{"compound": "InAlP2 (P-4m2) at a substitutional Zn doping level of 1.4×10²¹/cm³ (12.5% of Al positions)", "system": "ordered alloy, periodic array of neutral dopants, at the undoped r2SCAN lattice, no spin-orbit coupling", "method": "LAK on r2SCAN geometries", "remark": "not checked against measurements", "E_V − E_F [eV]": 0.238, "E_CBM − E_F [eV]": 2.548}
{"compound": "Sn-substituted GaAs (F-43m, 3.12% Sn occupancy on the As site, 6.9×10²⁰ cm⁻³)", "system": "periodic array of neutral dopants, at the undoped r2SCAN lattice, no spin-orbit coupling", "method": "HSE06 on r2SCAN geometries", "remark": "not checked against measurements", "hole Fermi energy E_v − E_F of the undoped host at equal hole density in the rigid-band approximation [eV]": 0.228, "N(E_F) of the undoped host with rigid bands at the same hole concentration [per eV per cm³]": 4.7e+21}
{"compound": "Si3Ge (P-4m2) with Zn on 2.08% of the Si sites (7.5×10²⁰ cm⁻³)", "system": "ordered alloy, periodic array of neutral dopants, site beside 2 Si and 2 Ge, at the undoped r2SCAN lattice, site symmetry mm2, no spin-orbit coupling", "method": "TASK on r2SCAN geometries", "remark": "not checked against measurements; another form is close in energy, and other methods may prefer it", "E_VBM − E_F of the pure host at equal hole concentration with a homogeneous compensating background charge [eV]": 0.476}
{"compound": "Mg-substituted GaP (F-43m, 1.56% Mg occupancy on the Ga site, 3.9×10²⁰ cm⁻³)", "system": "periodic array of neutral dopants, at the undoped r2SCAN lattice, no spin-orbit coupling", "method": "LAK on r2SCAN geometries", "remark": "not checked against measurements", "hole Fermi energy E_v − E_F of the undoped host at equal hole density in the rigid-band approximation [eV]": 0.132, "N(E_F) of the undoped host with rigid bands at the same hole concentration [per eV per cm³]": 4.5e+21}
{"compound": "Fd-3m germanium host with beryllium impurities at 3.12% occupancy of the Ge site (1.4×10²¹ cm⁻³)", "system": "periodic array of neutral dopants, at the undoped r2SCAN lattice, no spin-orbit coupling, conduction band edge taken at L", "method": "HSE06 on r2SCAN geometries", "remark": "not checked against measurements", "E_VBM − E_F of the pure host at equal hole concentration with a homogeneous compensating background charge [eV]": 0.741}
{"compound": "Be-substituted AlSb (F-43m, 3.12% Be occupancy on the Al site, 5.4×10²⁰ cm⁻³)", "system": "periodic array of neutral dopants, at the undoped r2SCAN+rVV10 lattice, no spin-orbit coupling", "method": "TASK on r2SCAN geometries", "remark": "not checked against measurements", "E_VBM − E_F of the pure host at equal hole concentration with a homogeneous compensating background charge [eV]": 0.181}
{"compound": "Zn-substituted AlAs (F-43m, 3.12% Zn occupancy on the Al site, 6.8×10²⁰ cm⁻³)", "system": "periodic array of neutral dopants, at the undoped r2SCAN lattice, no spin-orbit coupling", "method": "HSE06 on r2SCAN geometries", "remark": "not checked against measurements", "E_V − E_F [eV]": 0.141, "E_CBM − E_F [eV]": 2.164}
{"compound": "ZnSe (F-43m) with P on 6.25% of the Se sites (1.4×10²¹ cm⁻³)", "system": "periodic array of neutral dopants, at the undoped r2SCAN lattice, no spin-orbit coupling", "method": "LAK on r2SCAN geometries", "remark": "not checked against measurements", "E_V − E_F [eV]": 0.175, "E_CBM − E_F [eV]": 2.446}
{"compound": "2H-WS2 (P63/mmc) with N on 1% of the S sites (3.7×10²⁰ cm⁻³)", "system": "bulk layered crystal, periodic array of neutral dopants, at the undoped r2SCAN+rVV10 lattice, no spin-orbit coupling", "method": "TASK on r2SCAN+rVV10 geometries", "remark": "not checked against measurements", "hole Fermi energy E_v − E_F of the undoped host at equal hole density in the rigid-band approximation [eV]": 0.280, "N(E_F) of the undoped host with rigid bands at the same hole concentration [per eV per cm³]": 2e+21}
{"compound": "crystalline Si3Ge (P-4m2) with 1.9×10²⁰ cm⁻³ of Al impurities at 0.521% Si-site occupancy", "system": "ordered alloy, periodic array of neutral dopants, site beside 2 Si and 2 Ge, at the undoped r2SCAN lattice, site symmetry mm2, no spin-orbit coupling", "method": "TASK on r2SCAN geometries", "remark": "not checked against measurements; another form is close in energy, and other methods may prefer it", "E_V − E_F [eV]": 0.126, "E_CBM − E_F [eV]": 0.852}
{"compound": "AlSb (F-43m) with Mg on 3.12% of the Al sites (5.4×10²⁰ cm⁻³)", "system": "periodic array of neutral dopants, at the undoped r2SCAN+rVV10 lattice, no spin-orbit coupling", "method": "HSE06 on r2SCAN geometries", "remark": "not checked against measurements", "E_VBM − E_F of the pure host at equal hole concentration with a homogeneous compensating background charge [eV]": 0.180}
{"compound": "P-substituted ZnSe (F-43m, 3.12% P occupancy on the Se site, 6.9×10²⁰ cm⁻³)", "system": "periodic array of neutral dopants, at the undoped r2SCAN lattice, no spin-orbit coupling", "method": "r2SCAN", "remark": "not checked against measurements", "E_VBM − E_F of the pure host at equal hole concentration with a homogeneous compensating background charge [eV]": 0.143}